Simulation summary

MACE-MPA-0 (machine-learned potential) run on SnZrSe4 [No. 10], In substitutional on Sn, site fraction 1/4 (remark: doubtful: it includes the strain energy of another functional's geometry) finished: substitution energy = 0.23 eV
DFT-PBE run on gallium arsenide (GaAs), Te substitutional on As, site fraction 1/16 (remark: doubtful) finished: substitution energy = 0.85 eV
SevenNet-0 (machine-learned potential) run on NbTaO5 [No. 26], F substitutional on O (next to 1 Nb and 2 Ta), site fraction 1/20 finished: substitution energy = -0.41 eV
DFT-r2SCAN run on Mg2SSe [No. 160], In substitutional on Mg (next to 3 S and 1 Se), site fraction 1/14 finished: substitution energy = 2.79 eV